Computed values

rev-vdW-DF2 run on CCHCC(C)O adsorbed on the Ir(211) surface (remark: this method missed its lab check) finished: formation energy relative to CH₄(g), H₂O(g) and H₂(g) = 6.17 eV
ωB97M-V//ωB97X-D3(BJ) run on the gas-phase dissociation NHCl2⁺ → NCl2 + H⁺ (remark: not checked against measurements) finished: ΔE of dissociation at 0 K = 7.35 eV
LC-ωPBE-D3(BJ)/SMD//B3LYP-D4 run on the aqueous oxidation of the In-As bond of In(OH)2(H2O)-AsH2 (a cluster model of InAs) by HO2⁻, 3 further explicit waters, etchant at 1 mol/L, multistep oxidation (remark: this method missed its lab check; the metal has fewer neighbors than in many solids, so may react far more easily than its film; the metal may hold too few waters; ωB97M-V's barriers on metals are below measured ones) finished: ΔG‡ at 25 °C (maximum rise in G from the reactants or any prior minimum) = 130.6 kJ/mol, log10 of the per-bond transition state theory rate in s⁻¹ at 25 °C in 1 M etchant = -10.1
ωB97M-V//r²SCAN+rVV10 run on a-HfO₂ with an OH site density of 6.7 sites/nm², reaction C4H12NSi* + H2O → C4H13NOSi + H* at a full inhibitor layer of bis(dimethylamino)dimethylsilane (bound by SiMe2(NMe2)2 + H* → SiC4H12N* + C2H7N; 1.7 per nm²), 1.19 nm² cell (remark: r2SCAN+rVV10 missed its lab check on layers' densities and losses; one patch of a glass that a learned potential made; the saddle covers only part of the step) finished: reaction barrier from the adsorbed state = 1.40 eV, transition-state energy referenced to the reactants at infinite separation = 0.82 eV
LDA on r²SCAN+rVV10 geometries run on isolated slab with 8 metal-atom layers built from bulk P21/c Hf₀.₅Zr₀.₅O₂ in the (001) orientation, Hf and Zr in alternate planes, with 2 H2O taken up on each face per 27 Å² cell (remark: not checked against measurements) finished: excess energy over the bulk monoclinic (P21/c) polymorph and free H₂O molecules at 0 K = -82.6 meV per cation, energy of the parent bulk crystal relative to the bulk monoclinic (P21/c) phase = 0.3 meV per cation
r²SCAN ΔSCF run on amorphous In-Ga-Zn-O (In:Ga:Zn = 2:1:2), O atom (neighbours Ga at 1.78 Å (which has 4 O), Ga at 1.85 Å (4 O), In at 2.16 Å (6 O); 2.92 Å from the defect) at an O vacancy (charge +2; the missing O was bonded to 1 In and 2 Ga; nearest metals Ga at 2.6 Å, In at 2.7 Å, Ga at 2.8 Å, Zn at 3.3 Å and Ga at 3.3 Å) (remark: not checked against measurements; a learned potential made the glass; without the cell's charged background, about 0.2 eV higher per unit of positive charge) finished: O 1s XPS binding energy shift vs. the mean over O atoms in the defect-free film = 0.39 eV
B3LYP-D4/C-PCM with no outer waters run on aqueous species HfF(OH)(H₂O)₅²⁺, distorted pentagonal bipyramidal, singlet finished: O–H distance for the bond involving the most positive hydrogen atom = 0.972 Å, ZPE = 359.1 kJ/mol, CN of Hf = 7
RPBE//rev-vdW-DF2 run on dissociation of adsorbed SiI₃CH₃ into adsorbed CH₃ and SiI₃ on the Si-terminated C54 TiSi₂(111) surface (remark: only an estimate, as no saddle converged; the reactant is unbound in this method, so this means little) finished: energy barrier for the surface reaction from the adsorbed initial state = 1.40 eV
ωB97M-V//ωB97X-D3(BJ) run on dissociative (e,2e) ionization of gas-phase Ga(SiH₃) to SiH₃⁺ and neutral Ga (remark: not checked against measurements) finished: thermochemical reaction threshold ΔE(0 K) = 10.24 eV
r²SCAN on PBEsol geometries run on TaSi₂ (P6₂22), tantalum atoms randomly occupying silicon lattice sites, 3.2 per 100 lattice sites, or 5% of the Si sites finished: density of states at the Fermi level = 0.36 states/(eV atom)
r²SCAN+rVV10 run on MgCp2 adsorbed on bare rutile SnO2(110), coverage 0.78 per nm², intact (remark: partly dissociated, with a bond stretched by over 18%) finished: length of the shortest adsorbate-to-surface C-Sn bond = 2.39 Å, length of the shortest adsorbate-to-surface Mg-O bond = 1.93 Å, largest change in Mg-C bond length on adsorption = 1.740 Å, largest change in C–C bond distance upon adsorption = 0.062 Å, largest change in C-H bond length on adsorption = 0.018 Å
optB88-vdW//rev-vdW-DF2 run on reaction AlH(N(CH3)2)* → Al(N(CH3)2)* + H* on Al-terminated RuAl(100) (remark: the same calculation in rev-vdW-DF2 missed its lab check) finished: energy barrier for the surface reaction from the adsorbed initial state = 0.86 eV
ωB97X-D3(BJ) run on gaseous PH2I⁺, doublet, cation of: iodophosphine finished: Hirshfeld atomic charge of P = 0.39 e, q_Hirshfeld per H atom = 0.09 e, Hirshfeld atomic charge of I = 0.42 e, Hirshfeld spin on P = 0.57, Hirshfeld spin population on each H atom = 0.04, Hirshfeld spin on I = 0.35
PW6B95-D3(BJ)//ωB97X-D3(BJ) run on homogeneous gas reaction HfCl₄ + SiCl₃ → HfCl₃ + SiCl₄ (abstraction route) (remark: the same calculation in ωB97M-V missed its lab check on activation energies; the saddle lies below the separated products; strong spin-orbit coupling is left out) finished: activation enthalpy ΔH‡ at 298 K for the doublet pathway from isolated reactants = 20.9 kJ/mol
r2SCAN run on amorphous InGaZnO4 of low density (4.75 g/cm³), In atom (bonded to 5 O; 2.72 Å from the defect) at interstitial H (charge +1; as a hydroxyl; nearest metals In at 2.7 Å, In at 2.8 Å, Zn at 2.9 Å, In at 3.2 Å and In at 3.6 Å) (remark: not checked against measurements; a learned potential made the glass; includes a lasting rearrangement of the glass; without the cell's charged background, about 0.2 eV higher per unit of positive charge; with the core hole its sign may differ) finished: initial-state ΔBE(In 1s) vs. the In mean in the defect-free film = 0.17 eV, initial-state In 1s core-level binding energy shift relative to the same atom in the defect-free structure = 0.43 eV
a collision-limit estimate on PBE0-D3(BJ) run on the gas-phase reaction Te(CF3)Cl → TeCl + CF3 (remark: not checked against measurements; spin-orbit coupling is treated only roughly) finished: log10 of the upper limit to the high-pressure-limit rate constant (s⁻¹) at 200 °C = -3.0, log10 of the upper limit to the high-pressure-limit rate constant (s⁻¹) at 300 °C = 0.7, log10 of the upper limit to the high-pressure-limit rate constant (s⁻¹) at 400 °C = 3.2
transition-state theory on optB88-vdW//r²SCAN+rVV10 run on pristine Mo(110), Mo(CO)6 adsorbed on a full inhibitor layer of aniline (bound by aniline → C6H6N* + ½ H2; 2.6 per nm²), less one molecule per cell,, 1.54 nm² cell (remark: not checked against measurements; with estimated vibrations) finished: lg(k_des/s⁻¹), molecular desorption, T = 150 °C = 11.3
ωB97M-V//ωB97X-D3(BJ) run on gas-phase dissociation SiEt(OMe)3⁺ → Si(OMe)3 + C2H5⁺ (remark: not checked against measurements) finished: ΔE of dissociation at 0 K = 3.09 eV
RPBE run on diffusion of the Cu self-interstitial along the (101)[010] symmetric tilt grain boundary in θ-CuAl2 (remark: not checked against measurements; a lower structure of the clean boundary exists) finished: defect formation energy at the boundary minus that of the same defect in bulk CuAl₂ = -0.74 eV
scalar-relativistic MP2 run on an isolated pair of neutral He and In atoms, lowest electronic state found, relative to the separate atoms (remark: not checked against measurements) finished: interaction energy at a separation of 2.2 Å = 0.358 eV, interaction energy at a separation of 2.4 Å = 0.183 eV, interaction energy at a separation of 2.6 Å = 0.088 eV, interaction energy at a separation of 2.8 Å = 0.038 eV
r²SCAN-D4/SMD//B3LYP-D4 with no outer waters run on reduction half-reaction [VOCl(H₂O)₄]⁺ + H⁺ + e⁻ ⇌ [VCl(OH)(H₂O)₄]⁺ in aqueous solution (remark: the same calculation in ωB97M-V/SMD missed its lab check; the method's mean absolute error on like measurements is 0.26 V) finished: E° vs SHE = 0.06 V
DD-r²SCAN run on wurtzite GaN, interstitial Co, net spin 3 μB at charge +2 and 2 μB at charge +1 (remark: such values missed their lab check) finished: lattice relaxation energy in charge state +2, starting from the relaxed structure of charge state +1 = 0.63 eV, HR factor, q = +2, starting at the q = +1 geometry = 13, effective phonon frequency ħΩ for charge state +2 in the +2/+1 configuration coordinate diagram = 43 meV, lattice relaxation energy in charge state +1, starting from the relaxed structure of charge state +2 = 0.63 eV, HR factor, q = +1, starting at the q = +2 geometry = 13, effective phonon frequency ħΩ for charge state +1 in the +2/+1 configuration coordinate diagram = 43 meV
r²SCAN+rVV10 run on amorphous phase of As₂Se₃, reaction As-As + H2O → As-OH + H-As of one molecule with one As-As bond, at one 2.57 Å bond picked as typical, with the attacked As bonded to 2 Se and 1 As, and the leaving As to 2 Se and 1 As at angles of 96° and 97° to the bond, with the molecule beside it, before it reacts (remark: a learned potential made the glass) finished: Bader charge on the attacked As atom = 0.35 e, Bader charge on the leaving As atom = 0.40 e, net atomic charge of the molecule's O from Bader analysis = -1.26 e, QTAIM charge of the transferred H atom = 0.60 e
RPBE run on Ge (Fd-3m), in tension along [221], other stresses relaxed (remark: the same calculation in r2SCAN missed its lab check) finished: ideal tensile strength (first maximum of the true stress) = 11.0 GPa
r2SCAN run on alpha-Al2O3 (R-3c), Ge on Al's site next to a vacancy of O, charge -1, atom: O with 3 Al at 1.78 to 1.89 Å and 1 Ge at 2.14 Å, 2.1 Å from the defect (remark: the vacancy's electrons may be shared out unevenly) finished: ground-state partial charge on oxygen from Bader analysis = -1.61 e, change in O Bader charge relative to the perfect crystal = 0.07 e
ωB97X-D3(BJ) run on reactant complex of the gas-phase oxidative addition WCp2 + SiH2Cl2 → WH(SiHCl2)Cp2, triplet finished: S − ΣS(free reactants) at 298 K, 1 bar = -141.7 J/(mol K), net Hirshfeld charge on the first reactant moiety = -0.02 e, net unpaired spin population on the atoms from the first reactant = 1.98
LAK on r²SCAN geometries run on In₂O₃ (amorphous), In atom (neighbours O at 2.04, 2.11, 2.11, 2.14 and 2.17 Å; nearest metal In at 3.10 Å; 2.07 Å from the defect) at an O vacancy (charge +2; the missing O was bonded to 3 In; nearest metals In at 2.1 Å, In at 2.1 Å, In at 2.3 Å, In at 3.5 Å and In at 3.6 Å) (remark: such values missed their lab check, which had only other elements; a learned potential made the glass; includes a lasting rearrangement of the glass) finished: ¹¹⁵In quadrupolar coupling constant C_Q = 184 MHz, asymmetry ηQ of the quadrupole coupling tensor = 0.58
r2SCAN run on Li₂AuSn (F-43m), r2SCAN structure finished: ρλ at constant λ = 12.0 ×10⁻¹⁶ Ω m²
r²SCAN-D4//ωB97X-D3(BJ) run on Br⁻ formation from gas-phase NiBr by electron attachment with loss of atomic Ni (remark: not checked against measurements; an electronic state is unsure) finished: thermochemical reaction threshold ΔE(0 K) = 0.01 eV
r²SCAN on r²SCAN+rVV10 geometries run on α-cristobalite SiO₂(101) surface with 4.9 single silanol groups per nm², surface O atom (bonded to Si, and to Mo of the adsorbate; 0.3 Å below the adsorbate-free surface's top heavy atom) beside the adsorbed product of the step O-Mo(NtBu)2(NMe2)* + H → O-Mo(NtBu)2* + HNMe2 (earlier: Mo(NtBu)2(NMe2)2 binds at O-H and loses NMe2 as HNMe2), coverage 0.61 per nm² (remark: the product may have lower forms) finished: initial-state Bader charge of O (no core hole) = -1.45 e, final-state Bader charge of O, including the core-hole charge = -0.85 e
r²SCAN+rVV10 run on O_S defect in a free-standing 2H-MoS₂ monolayer (remark: a lower bound, as the guest's own compounds aren't counted; not checked against measurements) finished: E^f(q = 0) at the Mo-rich limit, O chemical potential set by gaseous O₂ = -2.73 eV, E^f(q = 0) at the S-rich limit, O chemical potential set by gaseous O₂ = -1.34 eV
r²SCAN+rVV10//rev-vdW-DF2 run on SiCl adlayer on Si-terminated NiSi₂(111), 1.15 nm² cell (remark: not checked against measurements; the surface itself rearranges; at best metastable in rev-vdW-DF2) finished: adlayer formation energy per adsorbate at 11.3 nm⁻², from SiH₄(g), HCl(g) and H₂(g) = -0.62 eV